{"compound": "tetragonal S2Se3TeZn6", "space_group": "P-4m2", "system": "neutral Zn vacancy (site 2 of 3), periodic cell with 24 atoms", "method": "HISS", "remark": "doubtful: the cell, or its vacuum, may be too small for this result", "theoretical widest gap near the Fermi level [eV]": 1.601, "theoretical gap between filled and empty levels [eV]": 1.601}